Computed values

crystal; symmetry; theory; energy separation between the two highest valence bands [eV]
TlGaSb2O8; Cmmm; r2SCAN; 0.14
Ho(CO3)(OH); P212121; r2SCAN; 0.00
monoclinic AcSrLiS3; #11; r²SCAN+rVV10; 0.17
triclinic ZrC5H5Br3 (cyclopentadienylzirconium tribromide); #2; r²SCAN+rVV10; 0.21